DFT results

Formula; System; Theory; Remark; Result
(Ca, Ti)-codoped w-AlN with Ca on 16.7% and Ti on 16.7% of cation sites; (0001) film, -2% biaxial strain, one Al₃₂Ca₈Ti₈N₄₈ SQS, lowest-barrier unconstrained switching path found, 48 f.u.; HSE06 on r²SCAN+rVV10 geometries; not checked against measurements; ferroelectric switching barrier 58.1 meV per formula unit
(Ca, Si)-codoped w-GaN with Ca on 16.7% and Si on 16.7% of cation sites; (0001) film, 0% biaxial strain, one Ga₃₂Ca₈Si₈N₄₈ SQS, lowest-barrier unconstrained switching path found, 48 f.u.; DFT (PBEsol); not checked against measurements; ferroelectric switching barrier 82.1 meV per formula unit
polar o-ZrO₂ co-doped with cation-site Sc (3.12%) and anion-site Cl (1.56%); fully relaxed, one Zr₃₁ScO₆₃Cl SQS, uniform shift-across (SA) switching path through Pbcm, O passing through the cation planes; r2SCAN meta-GGA; not checked against measurements; "ferroelectric switching barrier 126.4 meV per formula unit; total energy change on polarization reversal with the dopant configuration frozen 0.0 meV per formula unit; spontaneous polarization Ps (half the switched charge along c) 65.5 μC/cm²"
wurtzite Zn₀.₆₇Mg₀.₃₃O with tin substituted on 4.17% of cation sites and a compensating cation-vacancy concentration of 4.17% of cation sites; zero stress, single Zn₂₈Mg₁₆Sn₂O₄₈ SQS, lowest-energy unconstrained switching path found, 48 f.u. reversed; DFT (PBEsol); not checked against measurements; ferroelectric switching barrier 17.6 meV per formula unit